Calculated properties

Crystal & Case & Functional & Remark & Result \\
\hline
Hf$_{0.5}$Zr$_{0.5}$O$_{2}$ in the tetragonal P42/nmc structure with Gd replacing 12.5% of the cations, charge-balanced by vacancies on 3.12% of the O sites & polar-phase (111) in-plane lattice, ε$_{∥}$ = 0%, this phase in its lowest-energy epitaxial orientation, single quasirandom Hf$_{14}$Zr$_{14}$Gd$_{4}$O$_{62}$ supercell & r2SCAN+rVV10 & not checked against measurements; the tetragonal cell is distorted, and is tetragonal only on average; nearer to cubic than to tetragonal & pseudocubic short-axis length 5.133 Å; intermediate-length cell edge in the pseudocubic setting 5.144 Å; max(a$_{pc}$, b$_{pc}$, c$_{pc}$) 5.161 Å \\
interstitial F at the coincidence interface of Al-terminated θ-CuAl2(001) with two sheets of graphene & most stable site, one solute atom per 1.08 nm², matched at 3:20 surface cells, rotated by 15°, graphene strained by 3.5% and -0.4% & r2SCAN+rVV10 & an idealized interface, with no sites tried inside the graphene & distance between the fluorine solute and its closest aluminum neighbor 1.82 Å; V$_{Vor}$(F solute) 15.9 Å³ \\
amorphous phase of InGaZnO$_{4}$ (3 K/ps quench) & Ga atom (bonded to 4 O; 3.08 Å from the defect) at interstitial H (charge -1; as H on metal; nearest metals Zn at 1.8 Å, In at 2.0 Å, Zn at 2.1 Å, Ga at 3.1 Å and Ga at 3.4 Å) & r2SCAN meta-GGA & not checked against measurements; a learned potential made the glass; usually not the lowest form at this charge; includes a lasting rearrangement of the glass; without the cell's charged background, about 0.2 eV higher per unit of positive charge; with the core hole its sign may differ & initial-state Ga 1s binding energy relative to the average for gallium in the defect-free film 0.17 eV; defect-induced initial-state shift in the Ga 1s binding energy of the same atom 0.00 eV \\
the reaction CCCCC* → CCCC* + C* on Al/Ni-terminated NiAl(110) & - & harmonic transition-state theory on optB88-vdW//rev-vdW-DF2 & the same calculation in rev-vdW-DF2 missed its lab check on barriers & log10 k$_{fwd}$ (s⁻¹) at 200 °C -3.7; log10 k$_{fwd}$ (s⁻¹) at 300 °C -0.9; log10 k$_{fwd}$ (s⁻¹) at 400 °C 1.2; base-10 logarithm of the per-site reverse rate constant in s⁻¹ at 300 °C and unit coverages 2.7 \\